[r²SCAN] AgHg2InTe4 [I-42m], (001) surface: ionization potential = 5.26 eV
[r²SCANh, of the electrons alone, at long wavelengths] As2GaK2Na [Ibam]: linear birefringence = 0.411, refr. index = 2.486
[r²SCAN+rVV10] AsBiCd [R3m]: ΔEf = 0.10 eV atom⁻¹
[r²SCAN] BiPSc2 [R-3m]: B0 = 81 GPa